DFT results

r2SCAN meta-GGA predicts that RbCsI2O6 (space group Pm) has a static dielectric constant of 7.3.